Computed values

* Ti(NMe2)4 adsorbed on bare β-Si3N4(0001), coverage 0.67 per nm², intact: r²SCAN+rVV10 (remark: the surface is metastable, as it has a lower form; at best metastable, as a reacted form is lower in r2SCAN+rVV10) shortest Ti_ads–N_surf bond distance 2.05 Å, shortest N_ads–Si_surf bond distance 1.86 Å, largest Δr(Ti–N) upon adsorption 0.255 Å, largest Δr(C–N) upon adsorption 0.048 Å, largest Δr(C–H) upon adsorption -0.016 Å